{"formula": "Fe6Ga2C", "sg": "P4/mmm", "xc": "r²SCAN", "largest atomic moment [μB]": 2.75, "magnetisation [T]": 0.61, "size of the spin polarisation at Fermi level [%]": 8, "lead of parallel spins over the best other order [meV per magnetic atom]": -26}
{"formula": "Sr4RuO6", "sg": "R-3c", "xc": "r²SCAN", "largest atomic moment [μB]": 1.17, "magnetisation [T]": 0.00, "lead of parallel spins over the best other order [meV per magnetic atom]": -7}
{"formula": "Sm-type gadolinium", "xc": "r²SCAN", "largest atomic moment [μB]": 7.71, "magnetisation [T]": 0.00, "size of the spin polarisation at Fermi level [%]": 0.00, "lead of parallel spins over the best other order [meV per magnetic atom]": -6, "lab value": "Gd (hcp, P63/mmc): saturation magnetisation = 2.589 T; Gd (phase not stated): ordered moment = 7 μB (for Gd, 4.2 K, neutron diffraction)"}
{"formula": "Mn3Pd", "sg": "P-4m2", "xc": "r²SCAN", "largest atomic moment [μB]": 3.97, "magnetisation [T]": 0.00, "size of the spin polarisation at Fermi level [%]": 0.00, "lead of parallel spins over the best other order [meV per magnetic atom]": -207}
{"formula": "Au16WY15", "sg": "Fm-3m", "xc": "r²SCAN", "largest atomic moment [μB]": 2.14, "magnetisation [T]": 0.04, "size of the spin polarisation at Fermi level [%]": 15, "lead of parallel spins over the best other order [meV per magnetic atom]": 17}
{"formula": "Li16Mn7O48Te8Zr", "sg": "R3", "xc": "r²SCAN+U", "largest atomic moment [μB]": 2.65, "magnetisation [T]": 0.32, "lead of parallel spins over the best other order [meV per magnetic atom]": 2}
{"formula": "Ni13Zn3", "sg": "I4/mmm", "xc": "r²SCAN", "largest atomic moment [μB]": 0.71, "magnetisation [T]": 0.47, "size of the spin polarisation at Fermi level [%]": 55, "lead of parallel spins over the best other order [meV per magnetic atom]": 58}
{"formula": "Fe4GaMn", "sg": "P-1", "xc": "r²SCAN", "largest atomic moment [μB]": 3.44, "magnetisation [T]": 2.16, "size of the spin polarisation at Fermi level [%]": 41, "lead of parallel spins over the best other order [meV per magnetic atom]": 58}
{"formula": "CoFe6Mn", "sg": "R-3m", "xc": "r²SCAN", "largest atomic moment [μB]": 3.44, "magnetisation [T]": 2.61, "size of the spin polarisation at Fermi level [%]": 44, "lead of parallel spins over the best other order [meV per magnetic atom]": 45}
{"formula": "La12Ni6O25", "sg": "C222", "xc": "r²SCAN", "remark": "the magnetic order is undecided", "largest atomic moment [μB]": 1.43, "magnetisation [T]": 0.07, "size of the spin polarisation at Fermi level [%]": 28, "lead of parallel spins over the best other order [meV per magnetic atom]": -1}
{"formula": "CuSc2Si", "sg": "P2_1/m", "xc": "r²SCAN", "largest atomic moment [μB]": 0.20, "magnetisation [T]": 0.13, "size of the spin polarisation at Fermi level [%]": 36, "lead of parallel spins over the best other order [meV per magnetic atom]": 11}
{"formula": "EuTl3", "sg": "P6_3/mmc", "xc": "r²SCAN+rVV10", "largest atomic moment [μB]": 6.90, "magnetisation [T]": 0.00, "size of the spin polarisation at Fermi level [%]": 0.00, "lead of parallel spins over the best other order [meV per magnetic atom]": -11}